First-principles data

Within PBEsol on HSE06 bands + SOC, ordered ZnS<sub>0.5</sub>Te<sub>0.5</sub> [R3m] is found to have a hole mobility at 300 K (in the basal plane) of 255.3 cm²/(V s), a hole mobility at 300 K (along c) of 38.83 cm²/(V s), a hole mobility at 300 K (along the stress) of 38.83 cm²/(V s) and a hole mobility at 300 K (across the stress, on average) of 255.3 cm²/(V s).